First-principles data

1. RuNi4Al5 (P4/mmm), (110)-oriented surface, 8.2 Å thin film: GGA-PBEsol calculated band-gap energy 0.00 eV